Calculated properties

[r²SCAN] MnZnGa2 (P4/mmm), Al(Zn) defect, 1 out of 8: electronic density of states near the Fermi level (within about 0.4 eV) = 0.242 states/eV per atom, total spin magnetic moment of the cell = 0.000 μB, max. atomic spin moment ms = 3.699 μB
[r²SCAN] BaCaFeN2 (C2/m) (remark: not the ground state): mean atomic volume = 19.7 Å³ per atom
[HISS] NbPtSi (Pnma), (010) surface, 3.8 Å film (remark: doubtful: it includes the strain energy of another functional's geometry): surface energy per unit area = 2.50 J/m^2
[r2SCAN+SOC] Ta2GaC MAX phase, Ge(Ga) defect, 1 out of 8 (remark: doubtful: it includes the strain energy of another functional's geometry): substitution energy E_sub = 0.39 eV
[PBEsol] HfVTa4Si4 (P4/m): electronic density of states near the Fermi level (within about 0.4 eV) = 0.534 states/eV per atom, alloy formation enthalpy from the P4/mbm parent compounds VTa2Si2 and HfTa2Si2 = 22.43 meV/atom
[BLYP] Rb2CoF4 (I4/mmm), (001) surface, d_slab = 13.7 Å: magnetic moment = 0.43 μB/atom
[PBEsol] K3TiTa2O9 (P-3m1), O(i)^× defect, supercell of 30 atoms: electronic density of states near the Fermi level (within about 0.4 eV) = 0.253 states/eV per atom
[r2SCAN+rVV10] SnTiO3 (P21/m), (010) surface, d_slab = 3.7 Å: VBM depth below vacuum = 6.29 eV
[optB88-vdW] Zr2AlSi2 (C2/c): electronic density of states near the Fermi level (within about 0.2 eV) = 0.456 states/eV per atom
[HSE06] InAl7N8 (Pm), O substituting for N (site 2 of 8), 1 in 16 (remark: doubtful: it includes the strain energy of another functional's geometry): substitution energy E_sub = 0.07 eV
[r²SCAN] CaZn2GaSi, film with its surfaces parallel to the (100) planes, ~8 Å thick, indexed on the ordered crystal's axes, outermost Ca replaced by La (remark: doubtful): electronic density of states near the Fermi level (within about 0.2 eV) = 0.209 states/eV per atom
[N12] Hg2Zn3SeTe4 (R3m), (11-20) surface, d_slab = 6.5 Å (remark: doubtful: it includes the strain energy of another functional's geometry): surface energy per unit area = 0.16 J/m^2
[PBEsol] MoGa5 (C2/c), Sn(Ga) defect (10-fold site), 1 out of 30: electronic density of states near the Fermi level (within about 0.4 eV) = 0.299 states/eV per atom
[HSE06] Sr2ZnPAs (P21/m), (100) surface, d_slab = 14.1 Å: mean nearest-neighbour distance = 2.603 angstrom, distance between the top and bottom atomic planes of the slab = 12.08 angstrom, shortest interatomic distance d_min = 2.275 angstrom
[r2SCAN+rVV10] TaMn2S6 (C2/m), sheet, 2 layers: mean nearest-neighbour distance = 2.346 angstrom, thickness between the outermost atoms = 8.754 angstrom, mean interlayer distance = 5.807 angstrom
[HSE06] Ti2AgCu3 (P3m1), (11-20) surface, 8.1 Å film: work function Φ = 3.70 eV
[HSE12] Pb3SSeTe (P3m1), As(Se) defect (site 2 of 2), 1 out of 6: calculated largest energy gap near the Fermi level = 0.790 eV, calculated occupied-unoccupied gap = 0.000 eV
[PET-OMat-S (machine-learned potential)] ZrTiPd (I4mm), Sc substituting for Ti, 1 in 9: substitution energy E_sub = -0.04 eV
[vdW-DF-C09] RhCu5 (Cmmm), (100) surface, 3.7 Å film (remark: doubtful): electronic density of states near the Fermi level (within about 0.2 eV) = 0.583 states/eV per atom
[r²SCAN] MgCd5STe5 (P3m1), S(Te)^× defect (site 2 of 5), 36-atom simulation cell, with respect to the elemental phases: ΔEf = -0.40 eV
[MACE-MPA-0 (machine-learned potential)] Ti8Si2C3N3 (P-3m1): VRH shear modulus G = 148.0 GPa, aggregate Young's modulus Y (VRH) = 360.3 GPa, elastic tensor component C11 = 409.4 GPa, elastic tensor component C12 = 119.5 GPa, elastic tensor component C13 = 123.6 GPa, elastic tensor component C33 = 362.6 GPa
[r2SCAN+rVV10] Hf3Te2 (I4/mmm), Na substituting for Hf (13-fold site), 1 in 15: electronic density of states near the Fermi level (within about 0.4 eV) = 0.475 states/eV per atom
[HISS] FrLiZnPo2 (I-4m2), (100) surface, 4.6 Å film: calculated electronic band gap = 2.23 eV
[r²SCAN] BaAg2Sn2 (I4/mmm), (100) surface, d_slab = 9.6 Å: electronic density of states near the Fermi level (within about 0.2 eV) = 0.411 states/eV per atom